{"formula": "monoclinic ordered In0.8Al0.2P", "sg": "Cm", "case": "Pb substituting for In (site 2 of 4), 1 in every 12 substituted", "xc": "GGA-PBE", "remark": "doubtful", "total magnetization of the cell [μB]": 0.200, "maximum local spin moment [μB]": 0.041}
{"formula": "MnSiO4", "sg": "Cmmm", "case": "neutral O vacancy (next to 1 Mn and 2 Si), 36-atom cell", "xc": "GGA-PBE", "remark": "doubtful: the moment doesn't fit the electron count, so bands are partly filled on this k-mesh", "total magnetization of the cell [μB]": 0.806, "maximum local spin moment [μB]": 2.917}
{"formula": "BiSb3Te6", "case": "I substituting for Te (site 5 of 6) in a sheet, 1 in every 12 substituted", "xc": "GGA-PBEsol", "remark": "doubtful", "total magnetization of the cell [μB]": 0.332, "maximum local spin moment [μB]": 0.046}
{"formula": "ZnCdRh4O8", "sg": "F-43m", "case": "neutral Rh vacancy, 28-atom cell", "xc": "GGA-PBEsol", "remark": "doubtful: the moment doesn't fit the electron count, so bands are partly filled on this k-mesh", "total magnetization of the cell [μB]": 0.866, "maximum local spin moment [μB]": 0.170}
{"formula": "rock-salt NaF", "sg": "Fm-3m", "case": "Co substituting for Na, 1 in 16", "xc": "GGA-PBEsol", "total magnetization of the cell [μB]": 2.074, "maximum local spin moment [μB]": 1.887}
{"formula": "trigonal ordered Cd0.5Zn0.5S0.5Se0.5", "sg": "P3m1", "case": "neutral vacancy on the Cd sublattice (next to 3 S and 1 Se), 32 atoms per supercell", "xc": "GGA-PBE", "remark": "doubtful", "total magnetization of the cell [μB]": 0.110, "maximum local spin moment [μB]": 0.018}
{"formula": "hexagonal silica", "sg": "P6_322", "case": "Ag substituting for Si, 1 in every 12 substituted", "xc": "PBEsol+D3", "total magnetization of the cell [μB]": 3}
{"formula": "trigonal ordered W0.5Mo0.5SeS", "sg": "P3m1", "case": "Br substituting for S (site 2 of 4), 1 in every 12 substituted", "xc": "r2SCAN meta-GGA", "remark": "doubtful", "total magnetization of the cell [μB]": 0.386, "maximum local spin moment [μB]": 0.076}
{"formula": "VW2NbS8", "sg": "Pmm2", "case": "Cl substituting for S (site 3 of 4), 1 in 16", "xc": "r²SCAN+D3(BJ)-ATM", "remark": "doubtful", "total magnetization of the cell [μB]": 3.185, "maximum local spin moment [μB]": 1.036}
{"formula": "rhombohedral YSc4N5", "sg": "R-3m", "case": "Si substituting for N (site 2 of 3), 1 in every 15 substituted", "xc": "GGA-PBEsol", "remark": "doubtful", "total magnetization of the cell [μB]": 0.002, "maximum local spin moment [μB]": 0.000}
{"formula": "antifluorite lithium sulfide", "sg": "Fm-3m", "case": "Ni substituting for Li, 1 in every 32 substituted", "xc": "GGA-PBEsol", "total magnetization of the cell [μB]": 1, "maximum local spin moment [μB]": 0.843}
{"formula": "monoclinic ordered Mg0.5Zn0.5O", "sg": "Cm", "case": "neutral vacancy on the Zn sublattice (site 2 of 3), 36 atoms per supercell", "xc": "GGA-PBEsol", "total magnetization of the cell [μB]": 2, "maximum local spin moment [μB]": 0.262}
{"formula": "tetragonal ordered W0.5Mo0.5O3", "sg": "P4cc", "case": "P substituting for O (next to 1 W), 1 in every 24 substituted", "xc": "r2SCAN meta-GGA", "remark": "doubtful: the moment doesn't fit the electron count, so bands are partly filled on this k-mesh", "total magnetization of the cell [μB]": 1.445, "maximum local spin moment [μB]": 0.678}
{"formula": "Pb2SnBr2I4", "sg": "P3m1", "case": "neutral I vacancy (site 2 of 4), 36-atom cell", "xc": "PBE+D3(BJ)", "total magnetization of the cell [μB]": 1.001, "maximum local spin moment [μB]": 0.110}
{"formula": "Ta4MnS8", "sg": "P63/mmc", "case": "neutral Ta vacancy (site 2 of 2), 26-atom cell", "xc": "GGA-PBE", "total magnetization of the cell [μB]": 7.915, "maximum local spin moment [μB]": 3.691}
{"formula": "CoMgCr4O8", "sg": "F-43m", "case": "N substituting for O (next to 1 Co and 3 Cr), 6.25% N", "xc": "MS2", "remark": "not the ground state", "total magnetization of the cell [μB]": 29, "maximum local spin moment [μB]": 2.857}
{"formula": "tetragonal Sr2HfRuO6", "sg": "I4/m", "case": "F substituting for O (6-fold site), with 16.7% fluorine", "xc": "r2SCAN meta-GGA", "total magnetization of the cell [μB]": 1.004, "maximum local spin moment [μB]": 0.782}
{"formula": "monoclinic hafnium trisulfide", "sg": "P2_1/m", "case": "Ta substituting for Hf, +1.5% biaxial strain in the (001) plane, 1/8 doping", "xc": "mBJ", "total magnetization of the cell [μB]": 1, "maximum local spin moment [μB]": 0.561}
{"formula": "trigonal ordered Hf0.75Ti0.25S1.25Se0.75", "sg": "P3m1", "case": "Nb substituting for Ti, 1 in every 4 substituted", "xc": "vdW-DF2", "remark": "doubtful", "total magnetization of the cell [μB]": 0.496, "maximum local spin moment [μB]": 0.221}
{"formula": "monoclinic ordered Ba0.5Sr0.5TiO3", "sg": "Pm", "case": "neutral vacancy on the O sublattice (site 1 of 4), 30 atoms per supercell", "xc": "GGA-PBEsol", "remark": "doubtful: the moment doesn't fit the electron count, so bands are partly filled on this k-mesh", "total magnetization of the cell [μB]": 0.901, "maximum local spin moment [μB]": 0.126}
{"formula": "monoclinic KFeSe2", "sg": "C2/c", "case": "Co substituting for Fe, 1 in every 8 substituted", "xc": "LDA+U", "total magnetization of the cell [μB]": 1, "maximum local spin moment [μB]": 3.558}
{"formula": "orthorhombic lithium gallium selenide", "case": "Br substituting for Se (site 1 of 2), 1 in every 16 substituted", "xc": "revTPSS", "total magnetization of the cell [μB]": 1, "maximum local spin moment [μB]": 0.262}
{"formula": "trigonal CdZn5STe5", "sg": "P3m1", "case": "Cu substituting for Cd, 1 in every 4 substituted", "xc": "GGA-PBEsol", "remark": "doubtful: the moment doesn't fit the electron count, so bands are partly filled on this k-mesh", "total magnetization of the cell [μB]": 0.555, "maximum local spin moment [μB]": 0.086}
{"formula": "andalusite (Al2SiO5)", "case": "Sn substituting for Al (5-fold site), 1 in every 8 substituted", "xc": "DFT-LDA", "remark": "doubtful", "total magnetization of the cell [μB]": 0.411, "maximum local spin moment [μB]": 0.111}
{"formula": "rhombohedral ordered Mg0.75Zn0.25O", "sg": "R-3m", "case": "H substituting for O (next to 3 Mg and 3 Zn), 1 in every 16 substituted", "xc": "mBJ", "remark": "doubtful", "total magnetization of the cell [μB]": 0.125, "maximum local spin moment [μB]": 0.011}
{"formula": "tetragonal tin disulfide", "sg": "I4_1/amd", "case": "N substituting for S, 1 in every 16 substituted", "xc": "GGA-PBE", "total magnetization of the cell [μB]": 0.998, "maximum local spin moment [μB]": 0.538}
{"formula": "α-lead fluoride", "case": "Au substituting for Pb, 1 in every 8 substituted", "xc": "GGA-PBE", "total magnetization of the cell [μB]": 1, "maximum local spin moment [μB]": 0.602}
{"formula": "tetragonal ordered HfGe0.5Si0.5O4", "sg": "I-4m2", "case": "Ta substituting for Ge, 1 in every 4 substituted", "xc": "r2SCAN meta-GGA", "total magnetization of the cell [μB]": 1, "maximum local spin moment [μB]": 0.250}
{"formula": "LiIO3", "sg": "P3", "case": "Sn substituting for I, 1 in 6", "xc": "SCAN", "total magnetization of the cell [μB]": 1, "maximum local spin moment [μB]": 0.184}
{"formula": "monoclinic zinc metastannate", "sg": "C2/m", "case": "N substituting for O (next to 2 Sn and 1 Zn), with 8.33% nitrogen", "xc": "PBEsol+D3(BJ)", "total magnetization of the cell [μB]": 1, "maximum local spin moment [μB]": 0.286}
{"formula": "SrTiGeO5", "sg": "P21/c", "case": "neutral Sr vacancy, 32-atom cell", "xc": "HSE06+D3(BJ)-ATM", "remark": "doubtful", "total magnetization of the cell [μB]": 2}
{"formula": "tetragonal ordered KTa0.5Nb0.5O3", "sg": "P4/mmm", "case": "neutral vacancy on the O sublattice (next to 2 Nb), 30 atoms per supercell", "xc": "GGA-PBE", "remark": "doubtful", "total magnetization of the cell [μB]": 0.220, "maximum local spin moment [μB]": 0.119}